First-principles data

KFeO2 (space group Pbca) by r2SCAN+U → electron effective mass mn* (density of states) 33 mₑ, Nc at 300 K 4.7e+21 cm⁻³, spacing of the two lowest conduction bands in the spin channel of the CBM 0.00 eV, hole effective mass mh* 17 mₑ, m*_DOS,h 15 mₑ, valence band effective density of states Nv at 300 K 1.5e+21 cm⁻³
triclinic C8H7Br3N2O3 (space group P-1) by r2SCAN+rVV10 → average volume of carbon atoms by Bader partitioning 7.8 Å³, average volume of hydrogen atoms by Bader partitioning 4.5 Å³, average volume of oxygen atoms by Bader partitioning 18.0 Å³, average volume of nitrogen atoms by Bader partitioning 13.1 Å³, average volume of bromine atoms by Bader partitioning 34.0 Å³
tetragonal Ca-Ni-Al-Sn compound Ca2NiAl4Sn2 (space group I4/mmm) by DFT-r2SCAN → imaginary part of the interband dielectric function at 3 eV 22, imaginary part of the interband dielectric function at 5 eV 7.5
triclinic BiNiCrO5 (bismuth nickel chromium oxide) (space group P-1) by DFT-HSE06 → calculated bandgap energy 2.0 eV
monoclinic Sr3Au4Sb2 (strontium gold antimonide) (space group C2/m) by r2SCAN+rVV10 → formation energy from the elements -0.9 eV atom⁻¹
tetragonal Y2IrPdC (yttrium iridium palladium carbide) (space group P4/mmm) by DFT-r2SCAN → average Bader charge of Y 1.79 e, average Bader charge of Ir -0.75 e, average Bader charge of Pd -1.38 e, average Bader charge of C -1.44 e
orthorhombic PdPtSi (palladium platinum silicide) (space group Pnma) by DFT-r2SCAN → volume-normalized absorption cross section of a small nanosphere in water (400–700 nm) 15 μm²/μm³, volume-normalized absorption cross section of a small nanosphere in water (700–1350 nm) 4.4 μm²/μm³
triclinic CaAgS2O8 (space group P-1) by DFT-r2SCAN → bulk modulus K 32 GPa
cubic La-Y-Zn-In compound LaYZnIn (space group F-43m) by DFT-r2SCAN → nearest-neighbour bond length d(La–In) 3.27 Å, nearest-neighbour bond length d(La–Zn) 3.27 Å, nearest-neighbour bond length d(Y–Zn) 3.27 Å
orthorhombic Pd-Ag compound Pd3Ag5 (space group Cmmm) by DFT-r2SCAN → bulk modulus K 130 GPa
Na3CePu2Se6 (space group C2/m) by r2SCAN+rVV10 → number of 5d electrons per cerium atom in filled states 1.8, number of 4f electrons per cerium atom in filled states 1.2, occupied Ce 4f band center relative to the valence band maximum -0.23 eV, number of 6d electrons per plutonium atom in filled states 2.0, number of 5f electrons per plutonium atom in filled states 5.3, occupied Pu 5f band center relative to the valence band maximum -1.12 eV
monoclinic SrSiS3 (space group C2/m) by DFT-r2SCAN → number of 3p electrons per silicon atom in filled states 2.2, number of 3p electrons per sulfur atom in filled states 4.9, occupied S 3p band center relative to the valence band maximum -2.13 eV
triclinic C14H24AuKN2O6S2 (space group P-1) by r2SCAN+rVV10 → elastic constant C44 7.3 GPa, elastic constant C55 5.3 GPa, elastic constant C66 3.9 GPa, elastic constant C14 0.4 GPa, elastic constant C15 2.2 GPa, elastic constant C16 1.4 GPa
tetragonal Sr2Pd4GaGe3 (strontium palladium gallium germanide) (space group P-4m2) by DFT-r2SCAN → Vzz at the Sr nucleus 1.13 ×10²¹ V/m², asymmetry parameter η of the Sr EFG tensor 0.33, size of the Sr NMR quadrupolar coupling CQ 8.30 MHz, highest nuclear quadrupole resonance frequency of strontium 1.37 MHz, Vzz at the Ga nucleus -3.50 ×10²¹ V/m², asymmetry parameter η of the Ga EFG tensor 0.00
CrFe5Ir6 (space group Immm) by DFT-r2SCAN → largest sphere-integrated spin magnetic moment 3.27 μB
monoclinic AcHCl2 (space group P21/m) by r2SCAN shifted to the HSE06 gap → long-wavelength index of refraction 1.87, electronic contribution to the dielectric constant 3.52, real part of the complex refractive index at 589 nm 1.91, long-wavelength refractive-index anisotropy 0.043, refractive-index anisotropy at 589 nm 0.048, Abbe coefficient 35